Computed values

Q: What does PBEsol give for the (0001) surface of MoPb2 in P6222 (15.1 Å film)?
A: The E_surf is 0.74 J/m2.

Q: What does PBE give for the (11-20) face of TaNbC2 in R-3m (9.4 Å thin film) (remark: doubtful: it includes the strain energy of another functional's geometry)?
A: The E_surf is 3.21 J/m2.

Q: What does r2SCAN give for a neutral Au vacancy (site 3 of 3) in Th3Au4 in R-3 (28-atom cell)?
A: The mean radial displacement of the defect's first coordination shell (positive outward) is -0.035 Å and the maximum atomic displacement in the host lattice is 0.391 Å.

Q: What does Stillinger-Weber (force field) give for CdHg3Zn4Se8 in R3m?
A: The C44 is 19.22 GPa, the maximum zone-centre phonon frequency ω_max of the modelled cell is 317.2 cm^-1, the enthalpy of mixing ΔH_mix from the R3m end members CdZnSe2 and HgZnSe2 is 0.106 meV per atom, the VRH Poisson's ratio is 0.320, the longitudinal sound velocity v_l (polycrystalline) is 3.724 km/s and the speed of sound (shear waves, polycrystal) is 1.916 km/s.